When an O atom (bonded to 4 Zn; 3.05 Å from the defect) at an O vacancy holding one H (charge +1; as H on metal; the missing O was bonded to 1 Ga and 3 Zn; nearest metals Zn at 1.9 Å, Ga at 2.0 Å, Zn at 2.0 Å, Zn at 2.4 Å and Zn at 3.1 Å) in amorphous Ga-Zn oxide (Ga:Zn = 1:5) is calculated with DFT-r2SCAN (remark: not checked against measurements; a learned potential made the glass; without the cell's charged background, about 0.2 eV higher per unit of positive charge; with the core hole its sign may differ), the initial-state O 1s binding-energy shift (relative to its element's mean in the defect-free film) is 0.67 eV and the initial-state O 1s binding-energy shift (relative to the same atom without the defect) is 0.13 eV.
When interstitial Co in amorphous Ta2O5 (in charge state +2, EF = (E_VBM + E_CBM)/2, averaged over the most favourable site per cell) is calculated with DFT-r2SCAN (remark: not checked against measurements; a learned potential made the glass), the solution energy (against bulk Co) is -0.85 eV and the solution energy (against a free Co atom) is -5.47 eV.
When the reaction SiH3CH3* → CH3* + SiH3* on Si-terminated CoSi2(111) precovered with 3.4 (EtCp) per nm² (supercell area of 1.49 nm²) is calculated with optB88-vdW//rev-vdW-DF2 (remark: the same calculation in rev-vdW-DF2 missed its lab check on clean surfaces' barriers; the layer has a lower arrangement that the search missed; only an estimate, as no saddle converged), the activation barrier from the adsorbed reactant is 3.29 eV and the energy of the transition state relative to the gas-phase reactant is 2.86 eV.
We ran HSE06 on r²SCAN+rVV10 geometries on polar orthorhombic (Pca21) HfO2 with Ca on 6.25% of the cation sites and compensating vacancies on 3.12% of the O sites (clamped to the polar phase's (111) plane at 0% biaxial strain, in its own lowest orientation, one quasi-random Hf30Ca2O62 cell) (remark: not checked against measurements) and found that its highest filled level relative to the polar Pca21 film's (aligned at the anions) is 0.00 eV and its lowest empty level relative to the polar Pca21 film's (aligned at the anions) is 0.00 eV.
When a periodically ordered alloy containing 1 Zr_W per 16 W lattice sites in W (tungsten) (Im-3m, cubic) (W15Zr cell in Pm-3m, no net charge, uniaxial-stress tension in [100], other stress components zero) is calculated with RPBE, the true tensile stress (at 1% tensile strain) is 3.75 GPa, the true tensile stress (at 2.5% tensile strain) is 8.86 GPa, the true tensile stress (at 5% tensile strain) is 15.8 GPa, the true tensile stress (at 7.5% tensile strain) is 20.7 GPa, the true tensile stress (at 10% tensile strain) is 24.0 GPa and the true tensile stress (at 12.5% tensile strain) is 26.0 GPa.
When wurtzite-structure MgO with 8 of its Mg atoms replaced by Zn, 16 formula units per cell (SG P1, 1 SQS cell, unstressed) is calculated with r²SCAN+rVV10 (remark: not checked against measurements; the wurtzite cell's phonons weren't tested), the shortest lattice constant is 3.247 Å, the middle lattice constant is 3.247 Å, the longest lattice constant is 5.135 Å, the volume per formula unit is 23.44 Å³ and the largest displacement from an ideal site is 0.04 Å.
We ran r²SCAN+rVV10 on the removal of one surface atom as CCl4(g) on Cl/4H-SiC(11-20) at 7.5 Cl per nm², starting from the bare surface (1.07 nm² supercell) (remark: not checked against measurements; an upper bound) and found that its removal energy (at the easiest site found, with any ligands taken from the surface) is 9.27 eV.
When an In atom (neighbours O at 2.10, 2.10, 2.11, 2.16 and 2.45 Å; nearest metal In at 3.09 Å; 4.9 Å from the defect) at an O vacancy holding one H (charge 0; as H on metal; the missing O was bonded to 1 Ga and 2 Zn; nearest metals Zn at 1.6 Å, Zn at 2.0 Å, Ga at 2.3 Å, In at 3.1 Å and Ga at 3.4 Å) in a-In–Ga–Zn–O with cation ratio In:Ga:Zn = 5:1:3 is calculated with HSE06 on r²SCAN geometries (remark: a learned potential made the glass; it may ionize in a larger cell; this form is never the stable one in HSE06), the net s spin on the atom (in its PAW sphere) is 0.007 electrons, the net p spin on the atom (in its PAW sphere) is 0.004 electrons and the net d spin on the atom (in its PAW sphere) is 0.004 electrons.
We ran B2GP-PLYP-D3(BJ)//ωB97X-D3(BJ) on the gas-phase ion-pair formation e⁻ + Ir(NMe2) → Ir⁻ + NMe2⁺ (rearranged) + e⁻ (remark: not checked against measurements) and found that its thermochemical threshold energy at 0 K is 7.17 eV.
When the etch step (*O)3Si(OSi(CH3)3) + HF(g) + H2O(g) → (*O)2SiF(OSi(CH3)3) + *OH + H2O(g) (HF breaking the Si-O back bond, with H2O as the proton's relay) on amorphous SiO2 carrying 2.1 O-bound trimethylsilyl groups and 2.1 OH on each square nanometer (Si center with Si-O distances of 1.59, 1.61, 1.65 and 1.65 Å before reaction, 1.61 Å bond cleaved, 1.45 nm² simulation cell) is calculated with r²SCAN+rVV10 (remark: not checked against measurements; a better way to the gas may need less; one patch of a glass that a learned potential made; one site of one small amorphous model), the desorption energy of the gaseous product is 0.49 eV.
When Sr/Mo co-substituted Pca2₁ HfO2 (Sr on 6.25% of cation sites, Mo on 6.25% of cation sites) (zero stress, one Hf28Sr2Mo2O64 special quasirandom structure (SQS)) is calculated with DFT-r2SCAN, the mean static permittivity (at fixed strain) is 26.2, the static permittivity along the long axis a (at fixed strain) is 21.2, the static permittivity along b (at fixed strain) is 28.9 and the static permittivity along the polar axis c (at fixed strain) is 28.6.
When interstitial H near the interface of Al2SiO5 on GaN(0001) (2.5 Å into the amorphous Al2SiO5 from interface 1, the Ga face, (0001), of GaN against Al2SiO5, bonded to 1 O at charge +1, bonded to 1 Al + 1 Si at charge -1) is calculated with DFT-HSE06 (remark: one site in one model; one charge is only metastable; includes a wider rearrangement of the stack; this method missed its lab check; includes rebonding), the mass-weighted displacement ΔQ between the charge states (+1/-1) is 17.6 amu^½ Å.
We ran HISS on Cr on Zn's site in zinc-blende ZnSe (F-43m) (net spin 4 μB at charge 0 and 5 μB at charge -1) and found that its mass-weighted displacement ΔQ between the charge states (0/-1) is 2.53 amu^½ Å and its largest displacement of an atom between the charge states (0/-1) is 0.09 Å.
When e⁻ + Mn(OH)(acetylacetonate) → Mn(OH) + rearranged acetylacetonate⁺ + 2 e⁻ in the gas phase (acac: acetylacetonato) is calculated with r²SCAN-D4//ωB97X-D3(BJ) (remark: not checked against measurements), the thermochemical threshold energy at 0 K is 12.74 eV.
When the band of the antisymmetric deformation of CH3 bonded to Si (2 modes per cell) at the reacting site after the step SiH3CH3(g) → SiH2CH3* + H* (at two bonded surface atoms (bare Ge and bare Ge)) on Si(110) covered with hydrogen except at the reacting site (1.3 nm² surface cell) is calculated with DFT-PBEsol (remark: not checked against measurements; the product may have lower forms; rough, from few k-points), the infrared intensity (per cell, summed over both in-plane directions) is 9.8 km/mol.
When Sr_Al in luzonite Ga3AlAs4 (P-43m, cubic) (alloy with an ordered atomic arrangement) is calculated with r²SCAN with HSE06 band edges (remark: a lower state may be missing; this method missed its lab check), the transition level above valence band (0/-1) is 0.48 eV and the transition level below conduction band (0/-1) is 1.19 eV.